First-principles data

harmonic transition-state theory on rev-vdW-DF2 predicts that SiH3N(CH3)2* decomposition to N(CH3)2* + SiH3* on an Si-terminated MnP-type RhSi(011) slab with axes labelled so that b < a < c (remark: this method missed its lab check on barriers; it probably has a faster way to split) has a log10 k_fwd (s⁻¹) at 200 °C of 5.8, a log10 k_fwd (s⁻¹) at 300 °C of 7.1, a log10 k_fwd (s⁻¹) at 400 °C of 8.0, a log10 of the reverse reaction rate per site in s⁻¹ at unit coverages and 300 °C of 3.5 and a reactive sticking coefficient at 300 °C (log10) of 0.0.
ωB97M-V//ωB97X-D3(BJ) gives dissociative electron attachment to gas-phase SiF3(O2CH) yielding F⁻ and SiF2(O2CH) (remark: not checked against measurements) a thermochemical reaction threshold ΔE(0 K) of 3.45 eV.
r2SCAN + transition-state theory with a kT/h prefactor predicts that near-interfacial V_O in an amorphous Al2O3/InGa3Zn2O8 bilayer, both layers amorphous (0.8 Å into the amorphous InGa3Zn2O8 from interface 2, total charge +1, reaction: H in the O vacancy → the vacancy + H on a nearby anion) (remark: one path at one site in one model; not checked against measurements) has an order of magnitude, log10(k/s⁻¹), of the forward rate with zero-point vibrational energy correction at 125 °C of -10.2, an order of magnitude, log10(k/s⁻¹), of the forward rate with zero-point vibrational energy correction at 400 °C of -0.5, a common logarithm of the zero-point-corrected back-reaction rate in s⁻¹ at 125 °C of 4.5 and a common logarithm of the zero-point-corrected back-reaction rate in s⁻¹ at 400 °C of 8.2.
optB88-vdW//rev-vdW-DF2 predicts that the reaction Rh(acac)(CO)2* → Rh(CO)2* + acac* on Rh(111) precovered with 5.1 H per nm² (1.57 nm² cell, acac: acetylacetonate) (remark: the same calculation in rev-vdW-DF2 missed its lab check on clean surfaces' barriers; DFT didn't follow the whole path) has an intrinsic activation energy of the surface step, from the adsorbed reactant of 1.08 eV, an ETS − E(gas-phase reactant) of -2.14 eV and a difference in gas-referenced transition-state energy between the covered and clean surfaces (covered − clean) of 0.15 eV.
ωB97M-V/C-PCM//B3LYP-D4 with no outer waters and a literature proton hydration energy predicts that the dissociation HNO2 ⇌ NO2⁻ + H⁺ in water (ligand, in any protonation state: nitrite) (remark: the same calculation in ωB97M-V/SMD missed its lab check) has a dissociation constant (pKa, 25 °C) of 3.3.
ωB97M-V without VV10//ωB97X-D3(BJ) gives gaseous MoF2(NH2) (name: amidodifluoromolybdenum) a dipole moment of 2.95 D.
B2GP-PLYP-D3(BJ)//ωB97X-D3(BJ) predicts that the polar dissociation of an isolated MoSF molecule to MoF⁺ and S⁻ by electron impact (remark: not checked against measurements) has a thermochemical reaction threshold ΔE(0 K) of 10.56 eV.
LAK on r2SCAN geometries gives an O atom (bonded to 3 In and 1 Zn; 3.50 Å from the defect) (the higher in coupling of 2 such) at an O vacancy (charge 0; the missing O was bonded to 2 In and 1 Ga; nearest metals Ga at 1.6 Å, In at 1.7 Å, In at 2.2 Å, Zn at 3.8 Å and In at 3.9 Å) in a-In–Ga–Zn–O with cation ratio In:Ga:Zn = 2:1:1 (remark: such values missed their lab check; a learned potential made the glass) a C_Q(¹⁷O) of 2.06 MHz.
optB88-vdW//rev-vdW-DF2 gives Co(CO)3 adsorbed on CoAl(110) exposing both Al and Co atoms (remark: the same calculation in rev-vdW-DF2 missed its lab check) a formation energy relative to Co(s), CH4(g), H2O(g) and H2(g) of 3.18 eV.
DD-PBE0 gives F on O's site in amorphous In-Zn oxide (In:Zn = 1:1) (at an O site originally bonded to Zn at 1.95 Å, In at 2.07 Å, Zn at 2.08 Å, In at 2.14 Å, Fermi level at the conduction band minimum, against ½F2 and ½O2) (remark: a learned potential made the glass; not checked against measurements; one site in one model) a ΔEf (charge +1) of -0.85 eV.
r2SCAN+rVV10 predicts that the reaction OH* + BuCCH → C6H9* + H2O (BuCCH = 1-hexyne) on amorphous Al2O3 film surface with an areal OH density of 7.2/nm² (simulation cell cross-section 1.11 nm²) (remark: not checked against measurements; one patch of a glass that a learned potential made; the slab has a lower form) has a ΔE_rxn (separated reactants → adsorbed products) of 0.11 eV, an energy of the separated products relative to the separated reactants of 1.27 eV, a ΔE_rxn (separated reactants → separated products, surface annealed) of 1.01 eV and a gaseous product desorption energy of 1.16 eV.
CCSD(T)//ωB97X-D3(BJ) gives e + SOF → F + SO+ + 2e (dissociative ionization, gas phase) (remark: not checked against measurements) a thermochemical reaction threshold ΔE(0 K) of 13.86 eV.
scalar-relativistic ωB97M-V gives an isolated pair of neutral Br and Rb atoms (lowest electronic state found, relative to the separate atoms) (remark: not checked against measurements) a pair potential V(r) at r = 0.7 Å of 652.0 eV, a pair potential V(r) at r = 0.8 Å of 403.2 eV, a pair potential V(r) at r = 0.9 Å of 263.8 eV, a pair potential V(r) at r = 1 Å of 178.0 eV, a pair potential V(r) at r = 1.1 Å of 121.7 eV and a pair potential V(r) at r = 1.2 Å of 83.44 eV.
TASK on r2SCAN+rVV10 geometries predicts that an MFM capacitor at V = 0 (film: Pca21 Hf0.5Zr0.5O2 (001), both electrodes: Mo (110)) (8 cation planes thick, ordered alloy, bcc Mo strained to fit the film, abrupt single-domain model, polarization counted from cubic fluorite, with 1 O removed for each outermost cation at its top interface, polarized toward the top interface) (remark: not checked against measurements) has an E⊥ in the film (normal to the film plane, negative if opposing P) of -6.9 MV/cm.
rev-vdW-DF2 predicts that SiH2(NMe2)2 adsorbed on bare TiN(100) (coverage 0.86 per nm², intact) (remark: the same calculation in r2SCAN+rVV10 missed its lab check) has an E_ads (negative for stable adsorption) of -2.20 eV.
transition-state theory on optB88-vdW//r2SCAN+rVV10 predicts that the reaction MoCl5 → MoCl4* + Cl* at a full inhibitor layer of 2,2,6,6-tetramethyl-3,5-heptanedione (enol) (bound by Hthd → C11H19O2* + ½ H2; 1.3 per nm²), less one molecule per cell, on bare W(110) surface (1.48 nm² slab cell, gas phase at 10 Pa) (remark: not checked against measurements; an unconfirmed saddle; other bonds change too; with estimated vibrations) has a common logarithm of the net per-site reaction rate in s⁻¹ at 250 °C, competition from other reactions ignored of 4.1, a common logarithm of the net per-site reaction rate in s⁻¹ at 400 °C, competition from other reactions ignored of 4.1 and a common logarithm of the net per-site reaction rate in s⁻¹ at 550 °C, competition from other reactions ignored of 4.0.